Computed values

With DFT (PBEsol), we obtain for the (111) surface of diamond-cubic Ge (Fd-3m) (13.1 Å film, hydrogen-capped) a surface formation energy with respect to the bulk and H₂ molecules of 0.314 J/m^2.